compound & space group & case & method & remark & result \\
\hline
zinc-blende CdSe(211) surface & - & - & r²SCAN & - & surface energy γ 0.5 J m⁻² \\
InGaTe & Imma & (017) surface & r²SCAN & perhaps lowered by a distortion & surface energy γ 0.3 J m⁻² \\
Ga2GeO5 & Pnnm, No. 58 & - & HSE06 & - & formation energy from the elements -1.9 eV per atom \\
wurtzite CdO & - & - & HSE06 & - & κ_L along a at 300 K (HSE06, BTE) 18.86 W/mK; κ_lat along the b axis at 300 K from the phonon Boltzmann equation in HSE06 18.86 W/mK; HSE06 κ_ph(300 K) along the crystallographic c axis from the Peierls–Boltzmann equation 24.49 W/mK; phonon mean free path at 50% cumulative lattice thermal conductivity at 300 K (BTE, HSE06) 41.7 nm; directionally averaged lattice thermal conductivity κ_L of the isotopically pure crystal at 300 K from the HSE06 phonon BTE 21.65 W/mK; 4ph share of the total scattering rate of heat-carrying phonons at 300 K (HSE06 phonon BTE) 13.7 % \\
Sc2SeS2 & Fddd, No. 70 & temperature: 300 & r²SCAN & - & κ_L along c at 300 K (r2SCAN-BTE) 4.74 W/mK \\
Cu2MoSe4 & I-42m & - & rev-vdW-DF2 & - & volume per atom 23 Å³ per atom \\
ordered Hg0.5Cd0.5Te & R3m, No. 160 & - & Boltzmann equation in r2SCAN+rVV10 & - & coherence fraction κ_C/(κ_P + κ_C) at 300 K in vdW-corrected r2SCAN 6.80 %; anisotropy factor κ_lat(max)/κ_lat(min) at T = 300 K from the BTE with the r2SCAN meta-GGA 1.21; r2SCAN BTE phonon thermal conductivity κ_ph in the direction of poorest heat conduction at 300 K 0.94 W/mK; mean relative phonon linewidth at 300 K (dispersion-corrected r2SCAN) 5.6 %; κ_l,avg (300 K, phonon BTE, r2SCAN) 1.08 W/mK \\
Nb-Pd compound NbPd7 & I4/mmm, No. 139 & (114) slab & r²SCAN & - & work function φ 5.0 eV \\
ordered Mg0.25Zn0.75Se & I-42m, No. 121 & - & AMSET without the carriers' screening of phonons (r2SCAN's bands fitted to HSE06's, with spin-orbit coupling) & - & POP share of the total hole scattering rate at 900 K (pure crystal) 95 %; p-type power factor anisotropy at 900 K (AMSET, best-axis peak over worst-axis value at the same doping) 1.0; doping-optimised p-type AMSET power factor along the most favourable axis at 900 K 13.6 μW/(cm K²); AMSET electrical conductivity at 900 K for a hole concentration of 10¹⁹ cm⁻³ 10 S/cm; AMSET carrier mobility at a p-type doping level of 10¹⁹ cm⁻³ and T = 900 K 6 cm²/Vs \\
TiSn2O4 (titanium tin oxide) & P42/mbc, No. 135 & compare: mixture & LDA & - & volume V calculated within the local density approximation (LDA) 14.68 Å³ per atom; E_f (LDA) -2.312 eV per atom \\
NdGeSi & Imma, No. 74 & - & r2SCAN, for the best-conducting or the mean polarisation & - & lowest plasmon energy ħω_p (highest-conductivity or averaged polarization) 14.72 eV \\
Gd3YO6 (gadolinium yttrium oxide) & R-3, No. 148 & temperature: 300 & HSE06 & - & 4ph share of the total scattering rate of heat-carrying phonons at 300 K (HSE06 phonon BTE) 2.6 %; phonon mean free path at 50% cumulative lattice thermal conductivity at 300 K (BTE, HSE06) 105.5 nm \\